Simulation summary

Pb3Sn2Se2Te3 (R3m) by vdW-DF-cx → E_form -0.4 eV/atom
GaAl4As2Bi3 (I-4m2) by DFT-PBEsol → E_form 0.0 eV/atom
Au2O3 (Fdd2) by DFT-PBEsol → E_form -0.1 eV/atom; vs lab value: formation enthalpy = -12.98 kJ/mol, or -0.02691 eV/atom (298 K)
MgSrSi (Pnma) by DFT-r2SCAN → E_form -0.5 eV/atom
RuTaP (F-43m) by DFT-r2SCAN → E_form -0.6 eV/atom
Mo4Ta3 (R3m) by DFT-HSE06 (remark: doubtful: it includes the strain energy of another functional's geometry) → E_form -0.2 eV/atom
ordered Cr3Al0.5Ga0.5N (Fm-3m) by optB88-vdW → E_form -0.3 eV/atom
MoKCs2Br3F3 (Fmm2) by DFT-HSE06 → E_form -2.1 eV/atom